{"formula": "Gd3FeO6", "sg": "Cmc21", "xc": "r2SCAN+U", "dNN(Fe–O) [angstrom]": 1.89, "dNN(Gd–O) [angstrom]": 2.24}
{"formula": "BeHf2N4Sr", "sg": "Cmcm", "xc": "r2SCAN", "computed bandgap [eV]": 1.00}
{"formula": "ordered Hf0.5Zr1.5Pt", "sg": "P4mm", "xc": "r2SCAN", "spectral extent of optical hyperbolicity [eV]": 0.00, "average interband ε₂ between 800 and 2500 nm": 34}
{"formula": "HfTaTe4", "sg": "P2/m", "xc": "r2SCAN+rVV10", "ε1 at 633 nm": 2.2, "absorptive part ε2 of the complex permittivity for 633 nm light": 4.7}
{"formula": "Tl2CeUO6", "sg": "Fm-3m", "xc": "r2SCAN", "highest nuclear quadrupole resonance frequency of oxygen [MHz]": 0.244}
{"formula": "CsF6IrNi", "sg": "Imma", "xc": "r2SCAN+U", "magnetization M [μB per atom]": 0.00}
{"formula": "Rh2RuZn", "sg": "P4/mmm", "xc": "r2SCAN", "dNN(Rh–Zn) [angstrom]": 2.65, "dNN(Ru–Rh) [angstrom]": 2.65}
{"formula": "C3Ga3Nb4Ta2", "sg": "C2/c", "xc": "r2SCAN", "average partial charge on tantalum by Bader partitioning [e]": 1.36, "average partial charge on niobium by Bader partitioning [e]": 1.27, "average partial charge on gallium by Bader partitioning [e]": -0.68, "average partial charge on carbon by Bader partitioning [e]": -1.92}
{"formula": "Co3In4", "sg": "R-3m", "xc": "r2SCAN", "average QTAIM atomic volume of Co [Å3]": 14.4, "average QTAIM atomic volume of In [Å3]": 19.1}
{"formula": "AgLiSe", "sg": "Pmn21", "xc": "r2SCAN", "energy offset between the first and second valence bands [eV]": 0.95}
{"formula": "scheelite-type samarium(III) arsenate", "xc": "r2SCAN shifted to the HSE06 gap", "refractive index perpendicular to the c axis at 589 nm": 1.90, "refractive index along the c axis at 589 nm": 1.88}
{"formula": "Ag2F6PdSr", "sg": "P21/c", "xc": "r2SCAN + spin-orbit coupling", "valence-band spin-splitting energy [meV]": 0.00, "valence-band spin-splitting constant [eV Å]": 0.00, "spin-splitting energy ΔE (CB) [meV]": 0.00, "CB spin-splitting coefficient α [eV Å]": 0.00}